the orthorhombic Ca₃Cu₂O₅(0 1 0) surface (Immm, No. 71) (5.7 Å film) was studied in SevenNet-0 (machine-learned potential), where its surface energy equals 1.10 J/m2.

Within DFT (r2SCAN), the rhombohedral In₃Ga₂As₂Sb₃(112̄0) surface (R3m, No. 160) (4.4 Å film) is found to have a surface energy of 0.41 J/m2.

Within SevenNet-l3i5 (machine-learned potential), the (110) surface of ZnAl (P4/mmm) (7.9 Å film) is found to have a surface energy of 0.70 J/m2.

Within PET-OMat-S (machine-learned potential), the rhombohedral Ru₅Ni(101̄0) surface (R32, No. 155) (4.0 Å film) is found to have a surface energy of 2.90 J/m2.

the orthorhombic Sc₂Pt₅Zn(1 0 0) surface (Pbam, No. 55) (5.6 Å film) was studied in r2SCAN+SOC (remark: doubtful: it includes the strain energy of another functional's geometry), where its surface energy equals 2.02 J/m2.

Within DFT-PBEsol, the (0001) surface of CaPd3Au2 (R-3m) (7.0 Å film) is found to have a surface energy of 1.18 J/m2.

Within DFT-PBEsol, the orthorhombic sodium nickel oxide(0 1 0) surface (Pmmn, No. 59) (6.8 Å film) (remark: doubtful) is found to have a surface energy of 0.32 J/m2.

the monoclinic Sr₂Sn₃O₈(1 1 0) surface (C2/m, No. 12) (16.7 Å film) was studied in r2SCAN+D3(BJ)-ATM (remark: doubtful: it includes the strain energy of another functional's geometry), where its surface energy equals 1.20 J/m2.

Within r2SCAN+SOC, the (100) surface of Ti3InN (C2/m) (17.7 Å film) is found to have a surface energy of 1.67 J/m2.

Within DFT (r2SCAN), the (100) surface of Ni2AgSn (Ama2) (4.4 Å film) is found to have a surface energy of 0.98 J/m2.

the tetragonal Hf₂RhZn(1 1 0) surface (P4/mmm, No. 123) (4.6 Å film) was studied in hybrid DFT (HSE06) (remark: doubtful: it includes the strain energy of another functional's geometry), where its surface energy equals 1.76 J/m2.

the rhombohedral Ti₃W₄(0001) surface (R3̄m, No. 166) (6.3 Å film) was studied in BEEF-vdW, where its surface energy equals 3.30 J/m2.

the tetragonal CaCoPdGe₂(1 0 0) surface (I4̄m2, No. 119) (8.1 Å film) was studied in PET-OMat-S (machine-learned potential), where its surface energy equals 1.03 J/m2.

the tetragonal zirconium monosulfide(1 0 0) surface (P4/nmm, No. 129) (5.4 Å film) was studied in DFT (LDA) (remark: doubtful: it includes the strain energy of another functional's geometry), where its surface energy equals 1.69 J/m2.

Within DFT-PBEsol, the orthorhombic CaYRhGa(0 1 0) surface (Amm2, No. 38) (4.0 Å film) is found to have a surface energy of 1.00 J/m2.

Within DFT (r2SCAN), the tetragonal WRhPt(1 0 0) surface (I4mm, No. 107) (4.1 Å film) is found to have a surface energy of 2.71 J/m2.

The (11-20) surface of LuPtP (P-6m2) (10.1 Å film) was studied in BLYP (remark: doubtful: it includes the strain energy of another functional's geometry), where its surface energy equals 0.92 J/m2.

The (100) surface of Y4CSn2 (I4/mmm) (7.1 Å film) was studied in SevenNet-l3i5 (machine-learned potential), where its surface energy equals 0.87 J/m2.

the tetragonal Ta₄FePt(1 0 1) surface (P4/mcc, No. 124) (7.9 Å film) was studied in SCAN+rVV10 (remark: doubtful: it includes the strain energy of another functional's geometry), where its surface energy equals 3.02 J/m2.

the tetragonal Sc₄SiPS₂(1 0 0) surface (I4̄m2, No. 119) (7.9 Å film) was studied in hybrid DFT (HSE06) (remark: doubtful: it includes the strain energy of another functional's geometry), where its surface energy equals 0.77 J/m2.

the tetragonal Pt₅Pd₃(1 1 0) surface (P4/mmm, No. 123) (7.8 Å film) was studied in DFT (r2SCAN), where its surface energy equals 1.94 J/m2.

the tetragonal IrRh₂Ni₂Al₅(1 1 0) surface (P4/mmm, No. 123) (6.2 Å film) was studied in DFT (r2SCAN), where its surface energy equals 1.89 J/m2.

the tetragonal TaNb₄Ru₅(1 0 1) surface (P4/m, No. 83) (11.2 Å film) was studied in hybrid DFT (HSE06) (remark: doubtful: it includes the strain energy of another functional's geometry), where its surface energy equals 2.72 J/m2.

Within EAM (force field), the rhombohedral Ni₃CuAl₃(112̄0) surface (R3m, No. 160) (5.3 Å film) is found to have a surface energy of 1.44 J/m2.